Calculated properties

Compound	Symmetry	System	Functional	Remark	Enthalpy of formation [eV/atom]	observed
Nb5TaCN2	No. 8	-	PBEsol	doubtful: it includes the strain energy of another functional's geometry	-1.02	-
LaLuO3	P21/m	-	r2SCAN	-	-3.77	-
ordered Mg0.25Zn0.75GeTe3	No. 6	-	PET-OMAD-S (machine-learned potential)	-	-0.12	-
ZnSnN2 (zinc tin nitride)	No. 187	-	PET-OMat-S (machine-learned potential)	-	0.23	-
RuPdSi	No. 189	-	MACE-MPA-0 (machine-learned potential)	-	-0.46	-
PbSiGe10	P1	-	RPBE	-	0.21	-
ordered In0.75Ga0.25Te0.875S0.125	No. 38	-	r2SCAN	-	-0.39	-
PdAu2	Cmcm	-	LDA	doubtful: it includes the strain energy of another functional's geometry	-0.02	-
ordered Sn0.5Ge0.5Sb2Te4	No. 12	nanosheet, layer count 1	PET-OMAD-S (machine-learned potential)	doubtful: it includes the strain energy of another functional's geometry	-0.12	-
baddeleyite-type TiO2	P21/c	-	r2SCAN	-	-3.33	TiO2 (rutile, P42/mnm): formation enthalpy -945 kJ/mol (298.15 K)
ordered PtGe0.5Si0.5	No. 31	-	PET-OMat-S (machine-learned potential)	-	-0.56	-
Cu6Ag	No. 12	-	r2SCAN	-	0.06	-
Al2ScYN4	No. 65	-	PBE	-	-1.19	-
Al3GaIn2P6	No. 8	-	PBE+D3(BJ)	doubtful: it includes the strain energy of another functional's geometry	-0.41	-
ordered Sn0.25Ge0.75S1.75Se0.25	No. 156	-	PBE+D3(BJ)	-	-0.37	-
MoNb5N6	No. 187	-	r2SCAN	doubtful: it includes the strain energy of another functional's geometry	-1.15	-
ordered InSe0.5S0.5	No. 187	-	MACE-MPA-0+D3(BJ) (machine-learned potential)	-	-0.55	-
ordered Si0.25Ge0.75PBr	No. 5	-	PET-MAD-S 1.6 (machine-learned potential)	doubtful: it includes the strain energy of another functional's geometry	0.02	-
ordered In0.5Ga0.5S0.5Se0.5	No. 160	-	PET-MAD-S 1.6+D3(BJ) (machine-learned potential)	-	-0.68	-
rock-salt NaCl	Fm-3m	-	r2SCAN	doubtful: it includes the strain energy of another functional's geometry	-2.09	formation enthalpy -411 kJ/mol (298 K, bomb calorimetry)
ordered Cd0.8Zn0.2Te	No. 160	-	PBEsol	-	-0.37	-
CuPt-ordered InGaSb2	R3m	-	PBE	-	-0.12	-
monoclinic Nb6C5	-	-	SevenNet-0 (machine-learned potential)	-	-0.57	-
Sn2Ge3Si3	P3m1	-	r2SCAN	-	0.10	-
alpha-tin monoselenide	No. 62	nanosheet, layer count 1	PET-OMat-S (machine-learned potential)	doubtful: it includes the strain energy of another functional's geometry	-0.41	-
NbC	P63/mmc	-	PET-MAD-S 1.6 (machine-learned potential)	-	-0.56	NbC (NaCl type, Fm-3m): formation enthalpy -139.8 kJ/mol
NaBiS2	Fdd2	-	r2SCAN	doubtful: it includes the strain energy of another functional's geometry	-0.87	-
ScYCl6	No. 146	nanosheet, layer count 1	PET-OMAD-S+D3(BJ) (machine-learned potential)	-	-2.26	-
Mn6MgGe6	No. 191	-	PBEsol	-	-0.22	-
BaGe5	No. 74	-	PBEsol	-	-0.26	-
PbFeTh	No. 189	-	SevenNet-0 (machine-learned potential)	-	-0.11	-
ordered Ba0.1Sr0.1Ca0.8	No. 83	-	PET-OMat-S (machine-learned potential)	-	0.02	-